Calculated properties

With PBEsol on rescaled r²SCAN geometries, we obtain for a free-standing (100) nanofilm (thickness 1.06 nm) of TiN (#225) (5 atomic layers, with 5.6 F atoms/nm² adsorbed in an ordered layer on the top face) (remark: not checked against measurements) an adsorption energy per F atom (against ½ F2, negative if bound, without zero-point energy) of -3.98 eV.

With RPBE on rescaled r²SCAN geometries, we obtain for a free-standing (111) nanofilm (thickness 3.07 nm) of ScAl3 (#221) (13 atomic layers, with 3.5 F atoms/nm² adsorbed in an ordered layer on the top face) (remark: not checked against measurements) an adsorption energy per F atom (against ½ F2, negative if bound, without zero-point energy) of -4.11 eV.